First-principles data

monoclinic Ga2O3, Zr–C complex (Zr_Ga–C_O) / PBE0 (remark: C_O–Zr_Ga(+5) has rearranged away from the named sites; C_O–Zr_Ga(+5) may not be converged) / binding energy of the complex (C_O (q = +4) + Zr_Ga (q = +1) ⇌ (C_O-Zr_Ga) (q = +5), isolated defects minus complex) -1.71 eV